Computed values

Task: estimate the r²SCAN result for the La-Zn-Al compound LaZn2Al5 in Immm.
Answer: plasma frequency 5.45 eV, RMS Fermi velocity 6.79 ×10⁵ m/s, ρλ 12.0 ×10⁻¹⁶ Ω m², ω_p,min 5.09 eV, largest principal plasma frequency 5.76 eV and ρ × λ (best axis) 10.5 ×10⁻¹⁶ Ω m²

Q: What does HSE06 give for epidote (Ca2FeAl2Si3O12(OH))?
A: The calculated min. direct gap is 3.75 eV.

Task: estimate the r²SCAN+rVV10 result for SbI5Cl6 in P-1.
Answer: m_h* (9° from c*) 3.1 m₀ and m_h at 9° to [100] 6.9 m₀

Q: What does r²SCAN give for K3Mg2H7 (potassium magnesium hydride) in I4/mmm?
A: The electron effective mass is 0.72 m₀.

Task: estimate the r²SCAN+U result for Ba3NiRuIrO9 in P-3m1.
Answer: (ρλ)_max (worst transport axis) 751 ×10⁻¹⁶ Ω m² and transport spin polarisation 100 %

Task: estimate the r²SCAN+U+rVV10 shifted to the HSE06 gap result for KLi2MnBr6 (potassium lithium manganese bromide) in P-1.
Answer: calculated absorption threshold measured from the band-gap energy 0.03 eV, direct absorption onset at α = 10 μm⁻¹ 1.73 eV, α at 589 nm (direct transitions only) 12 per μm and ideal PCE at 0.5 μm absorber thickness (direct transitions only) 26.4 %

Task: estimate the HSE06 result for CaBi2O(PO4)2 in Pnma.
Answer: calculated band-gap energy 3.87 eV

Q: What does r²SCAN+rVV10 give for BaYAuTe3 in P21/m?
A: The E_f is -1.44 eV atom⁻¹.

Task: estimate the r²SCAN result for the La-Ir-Pd compound La3IrPd2 in Cmmm.
Answer: calculated fundamental gap including spin–orbit effects 0.00 eV

Q: What does r²SCAN give for CaMg4 in Immm?
A: The unscreened Drude ħω_p is 5.77 eV, the lowest bare plasma energy over all polarisations is 4.69 eV, the lowest plasmon frequency is 10.41 eV, the localised surface plasmon Q factor (−ε_1/ε_2) for 633 nm light is 1.4, the solar absorptivity of the opaque material is 19 % and the luminous transmittance of a 10 nm thick film is 30 %.

Q: What does r²SCAN give for the Zr-Al compound Zr3Al in I4/mmm?
A: The interband imaginary permittivity ε″ at 3 eV is 20 and the interband imaginary permittivity ε″ at 5 eV is 8.2.

Q: What does r²SCAN+rVV10 give for C14H10BrMnN2O3S in P-1?
A: The nearest-neighbour H–C distance is 1.08 Å, the nearest-neighbour C–O distance is 1.15 Å, the nearest-neighbour N–C distance is 1.34 Å, the nearest-neighbour C–C distance is 1.38 Å, the nearest-neighbour C–S distance is 1.73 Å and the nearest-neighbour Mn–C distance is 1.77 Å.

Task: estimate the r²SCAN+rVV10 result for Rb3U3NpS8 (rubidium uranium neptunium sulfide) in R-3m.
Answer: principal EFG component V_zz at the Rb site -5.29 ×10²¹ V/m², EFG asymmetry parameter η at the Rb site 0.61, absolute value of eQV_zz/h at the rubidium nucleus 17.1 MHz and Rb NQR frequency ν_NQR (highest line) 9.05 MHz

Q: What does r²SCAN give for the Ba-La-Au compound BaLaAu3 in Cmcm (remark: metallic, and in good metals electrons carry most of the heat)?
A: The B/G is 2.88, the longitudinal wave velocity is 2.86 km/s, the transverse sound velocity is 1.39 km/s, the mean sound velocity v_m is 1.57 km/s, the θ_Debye is 153 K and the κ_min is 0.34 W/(m·K).

Task: estimate the r²SCAN+rVV10 result for C6H16N2S4W in P-1.
Answer: nearest-neighbour N–H distance 1.03 Å, nearest-neighbour H–C distance 1.09 Å and nearest-neighbour W–S distance 2.19 Å

Q: What does r²SCAN+U give for CoAlW2O8 (cobalt aluminum tungsten oxide) in P-1?
A: The magnetic moment is 0.00 Bohr magnetons per atom.

Task: estimate the r²SCAN+rVV10 result for RhBr3 (rhodium(III) bromide) in P-31c.
Answer: calculated band-gap energy 1.53 eV

Task: estimate the r²SCAN+rVV10 result for AgCuHgSnSe4 in I-4.
Answer: Ag 4d orbital occupancy per atom 9.8, silver 4d band centre (filled states only, Fermi level at zero) -3.72 eV, Cu 3d orbital occupancy per atom 9.7, copper 3d band centre (filled states only, Fermi level at zero) -1.92 eV, Hg 5d orbital occupancy per atom 10 and mercury 5d band centre (filled states only, Fermi level at zero) -7.13 eV

Q: What does r²SCAN give for the 121Sb nuclear gamma resonance (NGR) spectrum of Pt5GeSb in P4/mmm?
A: The Sb isomer shift relative to InSb is 2.92 mm/s, the Sb quadrupole coupling constant is 1.23 mm/s, the principal EFG component V_zz at the Sb site is -2.81 ×10²¹ V/m² and the EFG asymmetry parameter η at the Sb site is 0.00.

Q: What does r²SCAN+rVV10 give for MgSnSb2 in I-42d?
A: The electron DOS effective mass is 0.097 m₀, the electron effective density of states (Nc) at room temperature is 7.6e+17 per cm³, the energy separation to the next conduction band is 0.55 eV, the effective hole mass is 0.39 m₀, the hole density-of-states effective mass is 0.51 m₀ and the VB effective density of states at room temperature is 9e+18 per cm³.

Q: What does r²SCAN+rVV10 give for Rb2Gd2TeS3 in P3m1?
A: The Curie-Weiss temperature θ_CW is -9.6 K.

Task: estimate the r²SCAN result for NdYCrN4 (neodymium yttrium chromium nitride) in P2_1/m.
Answer: E_f -1.28 eV atom⁻¹

Q: What does HSE06 give for C12H12CoN8O2 in P21/c?
A: The calculated min. direct gap is 3.59 eV.

Q: What does r²SCAN give for hexagonal potassium hexafluorogermanate in P6_3mc?
A: The principal EFG component V_zz at the Ge site is 0.48 ×10²¹ V/m², the EFG asymmetry parameter η at the Ge site is 0.00, the absolute value of eQV_zz/h at the germanium nucleus is 2.28 MHz and the Ge NQR frequency ν_NQR (highest line) is 0.381 MHz.

Task: estimate the r²SCAN+U shifted to the HSE06 gap result for NaUBrCl4 in C2/m.
Answer: direct absorption onset at α = 1 μm⁻¹ 3.42 eV, calculated absorption threshold measured from the band-gap energy 0.29 eV, direct absorption onset at α = 10 μm⁻¹ 4.67 eV, α at 589 nm (direct transitions only) 0.00 per μm and ideal PCE at 0.5 μm absorber thickness (direct transitions only) 0.9 %

Task: estimate the r²SCAN result for Mg2Ta2FeCoIr2 in P-4m2.
Answer: unscreened Drude ħω_p 3.38 eV, lowest bare plasma energy over all polarisations 3.12 eV, lowest plasmon frequency 16.31 eV, solar absorptivity of the opaque material 49 %, luminous transmittance of a 10 nm thick film 22 % and width of the hyperbolic region 0.00 eV

Q: What does HSE06 give for GaTaF6 (gallium tantalum fluoride) in Fm-3m?
A: The calculated band-gap energy is 5.34 eV.

Q: What does r²SCAN give for Ti3W2O12 (titanium tungsten oxide) in Pbcn?
A: The effective electron mass in the c direction is 0.77 m₀, the m_e*[010] is 0.86 m₀ and the m_e* along a is 15 m₀.

Q: What does r²SCAN give for CaNi2Zn10 in Fmmm?
A: The mean Bader effective charge Q_B of Ca is 1.36 e, the mean Bader effective charge Q_B of Ni is -0.39 e and the mean Bader effective charge Q_B of Zn is -0.06 e.

Task: estimate the r²SCAN result for the Ba-Pt-In-Sn compound BaPt2InSn in P2_1/m.
Answer: Ba 5p orbital occupancy per atom 6.0, barium 5p band centre (filled states only, Fermi level at zero) -13.53 eV, Pt 5d orbital occupancy per atom 9.2, platinum 5d band centre (filled states only, Fermi level at zero) -3.14 eV, In 5s orbital occupancy per atom 1.3 and indium 5s band centre (filled states only, Fermi level at zero) -5.48 eV

Q: What does r²SCAN give for the Ba-Pd-Al compound BaPdAl4 in Cmcm?
A: The E_f is -0.38 eV atom⁻¹.

Task: estimate the r²SCAN result for the La-In-Ga compound La6InGa5 in Immm.
Answer: interband imaginary permittivity ε″ at 0.5 eV 11, interband imaginary permittivity ε″ at 0.75 eV 29, interband imaginary permittivity ε″ at 1 eV 50, interband imaginary permittivity ε″ at 1.25 eV 51, interband imaginary permittivity ε″ at 1.5 eV 40 and interband imaginary permittivity ε″ at 2 eV 25